According to TPSS, HfZrO4 (Pmn21) (at 20 GPa) has a theoretical Eg (direct) of 4.482 eV.

According to DFT-LDA, Cd1 S2 Sn1 (R3m) has a volume of 25 Å³ per atom.

At the GGA-PBEsol level, Hf2 In2 O7 (C2/m) shows a theoretical density of 7.053 g/cm³, an average nearest-neighbor distance of 1.985 Å, a cell length a of 6.752 Å, a lattice constant b of 9.038 Å, a unit-cell parameter c of 5.469 Å and an angle between the a and c axes of the conventional cell of 99.69 degrees.

According to PBE0, Bi2 Ge1 S4 (I4̄m2) (remark: doubtful: the step to a band edge, which was taken from another method's bands, may not hold here) has a theoretical bandgap of 0.0 eV.